DFT results

Formula; Space group; System; Theory; Remark; Result
MgO; -; isolated sheet; DFT (PBEsol); -; calculated Eg (direct) 3.603 eV
tetragonal KCsNO8I; No. 119; +2.4% [110] uniaxial strain, lateral dimensions fixed; DFT (PBE); -; calculated energy band gap 0.00 eV
rhombohedral WZrLi2O6; No. 146; (0001) plane strained biaxially by -0.5%; HSE06@PBE; -; calculated energy band gap 5.06 eV
trigonal MoWTaS6; No. 156; (0001) in-plane biaxial strain of +1.5%, no out-of-plane cell relaxation; DFT-LDA; -; DOS within ~0.2 eV of EF 0.275 states/eV per atom
orthorhombic InAu2; No. 38; -; DFT (PBE); -; mean atomic volume 20.2 Å³ per atom
MgTi4O8; R-3m; -; DFT (PBEsol); -; "unit-cell edge length a 5.956 angstrom; length of lattice vector c 14.07 angstrom; calculated density 3.961 g/cm^3; average nearest-neighbor distance 1.995 angstrom"
rhombohedral ordered Mg0.2Zn0.8S; No. 160; -; DFT (PBEsol); -; calculated Eg (direct) 2.179 eV
tetragonal ordered Sc0.5Al0.5N; No. 123; (100) plane strained biaxially by +1.6%; RPBE; -; calculated energy band gap 0.70 eV
orthorhombic WSnO5; No. 31; -; PBE0@PBE; -; calculated energy band gap 3.20 eV
CaMgF4; Cmmm; +3.6% uniaxial strain along [100], other dimensions held; DFT (PBE); -; "average nearest-neighbor distance 2.103 angstrom; smallest first-neighbour distance of calcium 2.286 angstrom; longest Ca bond length in the first coordination shell 2.288 angstrom"
Mg3Y2As4; P-43m; -0.75% biaxial strain in the (001) plane; DFT-LDA; -; electron effective mass m* 0.40 m_e
cubic perovskite NbSrO3; -; -; rSCAN; doubtful; DOS within ~0.2 eV of EF 0.242 states/eV per atom